Simulation summary

[EAM (force field)] Ti3Co2Cu in P4/mmm: incompressibility = 123 GPa
[HSE06+BSE] TiGeSe4O12 in P-1: lowest direct exciton binding energy = 1.368 eV, optical gap (lowest bright exciton) = 3.345 eV, index of refraction at 589 nm (excitons included) = 2.045
[r2SCAN meta-GGA] RuCuZn2 in P4/mmm, No. 123: density of states within about 0.2 eV of the Fermi energy = 0.364 states/eV per atom, average vF = 4.874 10⁵ m/s
[r2SCAN meta-GGA] HgMg2Zn2SeTe4 in Cm, -1% biaxial strain in the (010) plane: longest Mg–neighbour distance in the first coordination sphere = 2.773 Å, strain component in the direction normal to (010) = 0.860 %